Crystal  System  Method  Remark  Quadrupole coupling C_Q of ²H [MHz]  Field-gradient asymmetry η
amorphous-phase InGaZnO₄  H atom (of a hydroxyl; nearest O at 0.979 and 1.81 Å; its O has Zn at 1.93 Å (which has 4 O), In at 2.13 Å (6 O), Zn at 2.17 Å (5 O)) at interstitial H (charge +1; as a hydroxyl; nearest metals Zn at 2.2 Å, Zn at 2.4 Å, In at 2.5 Å, Ga at 2.7 Å and Ga at 2.8 Å)  DFT-r2SCAN  such values missed their lab check, which had only other elements; a learned potential made the glass  0.250  0.04